First-principles data

According to r2SCAN meta-GGA, substitutional Sb on the Mn site (SbMn) in CsMnAs (P4/nmm, No. 129) (on 1 of 8 sublattice sites) (remark: doubtful: the cell's symmetry or starting geometry may have kept it from a lower structure) has a density of states within about 0.4 eV of the Fermi level of 0.207 states/eV per atom, a spin polarisation near the Fermi level of -12.25 % and a net spin moment of the cell of 5.555 μB.
According to MS-PBEl, substitutional Te on the P site (TeP) in BaAlP$_2$O$_8$ (P$\bar{3}$m1, No. 164) (25% Te doping) has a density of states within about 0.4 eV of the Fermi level of 0.383 states/eV per atom.
According to HISS, substitutional Sb on the Ge site (SbGe) in PdGeSe$_4$ (P$\bar{1}$, No. 2) (on 1 of 6 sublattice sites) has a density of states within about 0.4 eV of the Fermi level of 0.186 states/eV per atom.
According to DFT (PBEsol), a neutral Ni-on-Mg antisite in MgHfNi4 (F-43m) (24-atom cell) has a density of states within about 0.4 eV of the Fermi level of 0.782 states/eV per atom.